[r2SCAN meta-GGA] YGa2Si2 in P-3m1: mean atomic volume = 20.1 A^3/atom